Simulation summary

r2SCAN+rVV10 gives a Si atom (in Cl5Si2; bonded to 2 Cl and Si, and to 3 Cu of the surface) of reacted Si2Cl6 (split into Cl5Si2 (on Cu) and Cl (on Cu)) on clean Cu(111) surface (coverage 1.14 per nm²) (remark: other products may be lower) a smallest bond length d(Si–Cl) of 2.11 Å, a largest bonded Si–Cl distance of 2.12 Å, a d(Si–Si) of 2.37 Å, a length of the shortest bond from silicon to surface copper of 2.34 Å, a maximum Si–Cu bond distance to the substrate of 2.74 Å and a perpendicular height above the outermost heavy atom of the adsorbate-free substrate of 2.0 Å.

r2SCAN+rVV10 predicts that a Si atom (in Cl5Si2; bonded to 3 Cl and Si) of reacted Si2Cl6 (split into Cl5Si2 (on Al and O) and Cl (on Al)) on bare α-Al2O3(0001) (coverage 0.73 per nm²) (remark: other products may be lower) has a smallest bond length d(Si–Cl) of 2.03 Å, a largest bonded Si–Cl distance of 2.20 Å, a d(Si–Si) of 2.50 Å and a perpendicular height above the outermost heavy atom of the adsorbate-free substrate of 2.8 Å.

r2SCAN+rVV10 gives a Si atom (in Cl3Si; bonded to 3 Cl, and to O of the surface) of reacted SiCl4 (split into Cl3Si (on O and Zn) and Cl (on Ga)) on clean surface of InGaZnO4 in the amorphous phase (coverage 0.86 per nm²) (remark: one small patch, and a learned potential made the glass; other products may be lower) a smallest bond length d(Si–Cl) of 2.01 Å, a largest bonded Si–Cl distance of 2.15 Å, a d(Si–O_surf) of 1.58 Å and a perpendicular height above the outermost heavy atom of the adsorbate-free substrate of 0.9 Å.

r2SCAN+rVV10 gives a Si atom (in Cl5Si2; bonded to 3 Cl and Si, and to O of the surface) of reacted Si2Cl6 (split into Cl5Si2 (on Hf and O) and Cl (on Hf)) on hydroxylated m-HfO2(-111) slab with 2.3 singly coordinated and 2.3 bridge-bonded OH groups per nm² of surface (coverage 0.76 per nm²) (remark: other products may be lower) a smallest bond length d(Si–Cl) of 2.15 Å, a largest bonded Si–Cl distance of 2.17 Å, a d(Si–Si) of 2.33 Å, a d(Si–O_surf) of 1.79 Å and a perpendicular height above the outermost heavy atom of the adsorbate-free substrate of 0.9 Å.

r2SCAN+rVV10 predicts that a Si atom (in Cl4H2NSi2; bonded to 3 Cl and Si) of the adsorbed product of the step N-Si(SiCl3)Cl2* + NH3 → N-Si(SiCl3)Cl(NH2)* + HCl (earlier: Si2Cl6 binds at N-H and loses Cl as HCl; SiCl3 = trichlorosilyl) on β-Si3N4(0001) with 6.0 NH2 and 6.0 NH per nm² (coverage 0.67 per nm²) (remark: the product may have lower forms) has a smallest bond length d(Si–Cl) of 2.05 Å, a largest bonded Si–Cl distance of 2.07 Å, a d(Si–Si) of 2.35 Å and a perpendicular height above the outermost heavy atom of the adsorbate-free substrate of 3.0 Å.

r2SCAN+rVV10 gives a Si atom (in Cl5Si2; bonded to 3 Cl and Si) of the adsorbed product of the step O-H* + Si2Cl6 → O-Si(SiCl3)Cl2* + HCl (SiCl3 = trichlorosilyl) on low-cristobalite SiO2 (101) facet terminated by single silanols at 4.9/nm² (coverage 0.61 per nm²) (remark: the product may have lower forms) a smallest bond length d(Si–Cl) of 2.03 Å, a largest bonded Si–Cl distance of 2.05 Å, a d(Si–Si) of 2.34 Å and a perpendicular height above the outermost heavy atom of the adsorbate-free substrate of 2.1 Å.

r2SCAN+rVV10 predicts that a Si atom (in Cl4Si2; bonded to 2 Cl and Si, and to Si of the surface) of reacted Si2Cl6 (split into Cl4Si2 (on Ni and Si) and 2 × Cl (on Si)) on bare NiSi(010), in the setting Pnma, whose b is the shortest axis (coverage 0.89 per nm²) (remark: the thin slab distorts; the surface is metastable, as it has a lower form; other products may be lower) has a smallest bond length d(Si–Cl) of 2.05 Å, a largest bonded Si–Cl distance of 2.27 Å, a d(Si–Si) of 2.37 Å, a Si–Si bond length to the surface of 2.36 Å and a perpendicular height above the outermost heavy atom of the adsorbate-free substrate of 2.1 Å.